Simulation summary

When the reaction Ru(chd)(CO)3 → Ru(chd)(CO)2* + CO (Ru(chd)(CO)3 = tricarbonyl(1,3-cyclohexadiene)ruthenium) at a full inhibitor layer of trimethoxy(propyl)silane (bound by Si(nPr)(OMe)3 + H* → SiC5H13O2* + CH4O; 2.8 per nm²), less one molecule per cell, on amorphous SiO<sub>2</sub> with 4.1 OH/nm² (cell footprint 1.45 nm²) is calculated with r2SCAN+rVV10 (remark: not checked against measurements; an unconfirmed saddle; one patch of a glass that a learned potential made; the slab has a lower form), the transition-state energy (relative to the separated reactants) is 0.83 eV, the activation barrier (from the adsorbed state) is 1.55 eV and the shift of the transition-state energy by the inhibitor (inhibited less uninhibited surface, each at its best site) is -0.04 eV.